| compound | symmetry | functional | result |
|---|---|---|---|
| RbLaPuCl$_6$ | P$\bar{3}$1c | r2SCAN+U | Rb 4p electron count per atom (filled states) 6.0; normalized first moment of the occupied Rb 4p projected density of states about the VBM -12.79 eV; La 5d electron count per atom (filled states) 1.2; normalized first moment of the occupied La 5d projected density of states about the VBM -5.95 eV; La 4f electron count per atom (filled states) 0.2; normalized first moment of the occupied La 4f projected density of states about the VBM -4.53 eV |
| SrAu$_2$Al$_3$ | C2/m | DFT (r2SCAN) | Au 5d electron count per atom (filled states) 9.6; barycentre of the filled part of the Au 5d band referenced to the Fermi energy -5.54 eV; Al 3p electron count per atom (filled states) 2.5; barycentre of the filled part of the Al 3p band referenced to the Fermi energy -3.35 eV |
| Zr$_{10}$CuSn$_7$ | P$\bar{3}$1m | DFT (r2SCAN) | Zr 4d electron count per atom (filled states) 3.2; barycentre of the filled part of the Zr 4d band referenced to the Fermi energy -1.65 eV; Cu 3d electron count per atom (filled states) 9.7; barycentre of the filled part of the Cu 3d band referenced to the Fermi energy -3.23 eV; Sn 5s electron count per atom (filled states) 1.3; barycentre of the filled part of the Sn 5s band referenced to the Fermi energy -7.75 eV |
| Mg$_6$PtAu$_{12}$ | R$\bar{3}$ | DFT (r2SCAN) | Pt 5d electron count per atom (filled states) 9.3; barycentre of the filled part of the Pt 5d band referenced to the Fermi energy -3.39 eV; Au 5d electron count per atom (filled states) 9.8; barycentre of the filled part of the Au 5d band referenced to the Fermi energy -4.59 eV |
| PdCuZn$_3$ | Pnma | DFT (r2SCAN) | Pd 4d electron count per atom (filled states) 9.6; barycentre of the filled part of the Pd 4d band referenced to the Fermi energy -3.55 eV; Cu 3d electron count per atom (filled states) 9.8; barycentre of the filled part of the Cu 3d band referenced to the Fermi energy -3.29 eV; Zn 3d electron count per atom (filled states) 10; barycentre of the filled part of the Zn 3d band referenced to the Fermi energy -7.74 eV |
| Ba$_2$NCl | R$\bar{3}$m | r2SCAN+rVV10 | Ba 5p electron count per atom (filled states) 5.9; normalized first moment of the occupied Ba 5p projected density of states about the VBM -12.60 eV; N 2p electron count per atom (filled states) 4.8; normalized first moment of the occupied N 2p projected density of states about the VBM -0.48 eV; Cl 3p electron count per atom (filled states) 5.7; normalized first moment of the occupied Cl 3p projected density of states about the VBM -4.76 eV |
| HfPdAs | P$\bar{6}$2m | DFT (r2SCAN) | Hf 5d electron count per atom (filled states) 3.1; barycentre of the filled part of the Hf 5d band referenced to the Fermi energy -3.22 eV; Pd 4d electron count per atom (filled states) 9.1; barycentre of the filled part of the Pd 4d band referenced to the Fermi energy -4.22 eV; As 4s electron count per atom (filled states) 1.5; barycentre of the filled part of the As 4s band referenced to the Fermi energy -12.86 eV |
| NiCoFeO$_4$ | Imma | r2SCAN+U | O 2p electron count per atom (filled states) 5.1; normalized first moment of the occupied O 2p projected density of states about the VBM -3.89 eV |